Calculated properties

DFT (r2SCAN) gives the La-Ru-Rh compound La4RuRh in C2/c a minimum lanthanum–ruthenium bond distance d_min of 2.61 Å and a minimum lanthanum–rhodium bond distance d_min of 2.80 Å.